NiAs-type ScTe (space group P63/mmc)
functional: r2SCAN
density of states within about 0.2 eV of the Fermi level: 0.778 states/eV per atom

U₄Ir₄TlIn (space group P4/m), +0.75% (001) biaxial strain
functional: r2SCAN
density of states within about 0.2 eV of the Fermi level: 1.205 states/eV per atom
spin polarisation near the Fermi level: 46.21 %
largest spin moment on one atom: 1.829 μB

RuCuAl₂ (space group P4/mmm)
functional: r2SCAN
density of states within about 0.2 eV of the Fermi level: 0.280 states/eV per atom
mean Fermi velocity: 6.967 10⁵ m/s

AgAu₂InSn₂ (space group P4̄m2)
functional: PBEsol
density of states within about 0.2 eV of the Fermi level: 0.329 states/eV per atom

YRu₂Cd₃ (space group P6/mmm)
functional: SG4
density of states within about 0.2 eV of the Fermi level: 1.011 states/eV per atom

Ni₃Cu (space group Pmm2)
functional: r2SCAN
density of states within about 0.2 eV of the Fermi level: 0.996 states/eV per atom
mean Fermi velocity: 2.738 10⁵ m/s
spin polarisation near the Fermi level: -69.78 %
largest spin moment on one atom: 0.725 μB
orbital moment of the most magnetic element: 0.050 μB

BaCaBi (space group P4/nmm), in the unit cell of BaCaSb
functional: LDA (VWN)
density of states within about 0.2 eV of the Fermi level: 1.661 states/eV per atom

Co2NiGa (space group P4/mmm)
functional: r2SCAN
density of states within about 0.2 eV of the Fermi level: 0.736 states/eV per atom
mean Fermi velocity: 2.441 10⁵ m/s
spin polarisation near the Fermi level: -55.44 %
largest spin moment on one atom: 1.762 μB